Compound; Symmetry; Theory; B_0 [GPa]
Cd2OSc2; No. 129; r2SCAN+rVV10; 80
CaPbS2; No. 141; r2SCAN; 59
Hf2N4Si; No. 227; r2SCAN; 251
Mo2TaV; No. 225; r2SCAN; 237
Ga2PTe; P-3m1; r2SCAN; 27
Ga3AlSe4; P3m1; r2SCAN; 22
AlF5Sn; No. 19; r2SCAN; 26
NSY2; No. 166; r2SCAN; 126
LuYCo4; Immm; r2SCAN; 110
NbW3; No. 71; r2SCAN; 281
Cu37Ga9Si6; No. 160; r2SCAN; 150
Cu2SeS; P-4m2; r2SCAN+rVV10; 89